First-principles data

[PBE] InGaNSb (P3m1): ΔE_f = 0.08 eV/atom
[PET-OMat-S (machine-learned potential)] SrPCl (I4mm): ΔE_f = -0.96 eV/atom
[PBEsol] SZO (#99), constrained to the SrTiO3 lattice: lowest Γ-point phonon frequency excluding acoustic modes (imaginary reported as negative) = -130.1 cm-1, average high-frequency dielectric constant = 4.664, static refractive index n(0) averaged over directions = 2.160, birefringence n_∥ − n_⊥ relative to the optic axis = -0.021
[PBE] InAl2PAs2 (#44), biaxially strained by -1.2% in the (010) plane: mean atomic volume = 24.0 Å³/atom
[PBE+U] MnP2O7 (#4): maximum spin magnetic moment on a single atom = 3.110 Bohr magnetons
[r²SCAN] YAgSe2 (P212121): density ρ = 5.909 g/cm^3, avg. NN distance r_NN = 2.750 Å, cell length a = 4.246 Å, b lattice parameter = 6.816 Å, c lattice constant = 13.78 Å, mean bond length between the Y site and its 6 nearest neighbours = 2.873 Å [measured: density 5.79 g/cm³ (orthorhombic, AgErSe2 type, X-ray density)]
[r²SCAN] HfNb5N6 (#65): average DOS within approximately ±0.4 eV of the Fermi level = 0.422 states/eV per atom
[PBEsol] TaVN2 (#174): cell length a = 5.040 Å, c lattice constant = 5.633 Å, density ρ = 10.45 g/cm^3, avg. NN distance r_NN = 1.975 Å
[PBE] RbAu3Se2 (#164): C33 = 9.48 GPa, C44 = 5.08 GPa, ν (Hill average) = 0.331, longitudinal wave speed c_L in a polycrystal = 1.348 km/s, polycrystalline transverse sound velocity = 0.678 km/s, θ_D^el = 71.25 K
[r²SCAN] LaBi2O4Cl (#123), [110], [001] shear strain component = +1.5%: effective mass of electrons = 0.30 mₑ
[PBE] M-type LuTaO4 (C2/c): shortest interatomic distance involving Ta = 1.880 Å
[PBE] MnFePtNi9 (#99), biaxially strained by -2.4% in the (110) plane: calculated VBM–CBM gap = 0.00 eV
[r²SCAN] ZnSnO2 (#99) (remark: doubtful): effective mass of electrons = 0.54 mₑ
[LDA] SnF2Br2 (#65): effective mass of electrons = 0.39 mₑ
[r2SCAN+rVV10] indium(I) oxide (#224): average DOS within approximately ±0.2 eV of the Fermi level = 0.439 states/eV per atom, C11 = 89.84 GPa, C12 = 53.84 GPa, C44 = -9.38 GPa
[PBE] Li2MnFeO4 (#3), biaxially strained by -1.5% in the (001) plane: cell length a = 2.841 Å, b lattice parameter = 5.826 Å, density ρ = 4.334 g/cm^3, avg. NN distance r_NN = 1.978 Å, smallest first-neighbour distance of oxygen = 1.906 Å
[PET-MAD-S 1.6 (machine-learned potential)] LaHO2 (P21/m), -4.5% biaxial strain in the (001) plane, other dimensions held: strain energy = 35.34 meV/atom, half-trace of the in-plane stress tensor (compression negative) = -10.38 GPa
[PBE] Cs2PbCl3I3 (#160): mean atomic volume = 42.1 Å³/atom
[SevenNet-l3i5 (machine-learned potential)] CsCl-type CoFe, biaxially strained by +2% in the (001) plane: strain energy = 1.269 meV/atom, half-trace of the in-plane stress tensor (compression negative) = 1.222 GPa
[PBE+U] GdPd6As4 (#187): cell length a = 7.403 Å, c lattice constant = 4.026 Å
[GW (G₀W₀@PBE)] Mo2SSe2Te (#156), (0001)-plane biaxial strain: +1.5%, cell clamped out of plane (remark: doubtful): calculated VBM–CBM gap = 0.44 eV
[HSE06] trirutile-type lithium hexafluorotitanate, (001)-plane biaxial strain: -4.5%, cell clamped out of plane: calculated VBM–CBM gap = 6.70 eV
[PBE+U] BaErVO4 (#19): ΔE_f = -3.07 eV/atom
[LDA] SnZnSSe (#187): calculated VBM–CBM gap = 0.64 eV
[SevenNet-l3i5 (machine-learned potential)] SnSiO4 (#65), biaxially strained by +0.5% in the (010) plane (remark: without LO-TO splitting): highest phonon wavenumber at q = 0 (without LO–TO splitting) = 792 cm-1
[PBE0] cubic cadmium sulphide (#216): calculated VBM–CBM gap = 2.72 eV [measured: band gap 2.4 eV (zincblende, 300 K, direct)]
[r²SCAN] BaCdF4 (#166): ΔE_f = -3.25 eV/atom
[PBEsol] InMgBiH6 (#156): mean atomic volume = 13.6 Å³/atom
[PBEsol] InSc3N4 (#123), constrained to the YSc3N4 lattice: calculated minimum vertical band gap = 0.342 eV
[PW91] RuNi (#166): mean atomic volume = 12.5 Å³/atom
[HSE06@PBE] Cs2SnICl5 (#107): calculated VBM–CBM gap = 2.65 eV
[PBE] LiBaBi (#189): ΔE_f = -0.80 eV/atom